compound & space group & system & functional & theoretical lowest direct bandgap [eV] & lab value \\
\hline
zinc blende aluminium arsenide & - & at 3 GPa & PBEsol+D3 & 2.265 & AlAs (F-43m) at ambient pressure: smallest direct gap 3.1 eV (300 K, at Gamma) \\
orthorhombic ordered Mg$_{0.25}$Cd$_{0.25}$Zn$_{0.5}$O & Amm2 & -2.4% biaxial strain in the (001) plane & HSE06@PBE & 2.223 & - \\